First-principles data

orthorhombic MnAl₆, (001) in-plane biaxial strain of +0.75% | DFT-PBE | cell volume per atom 15 Å^3/atom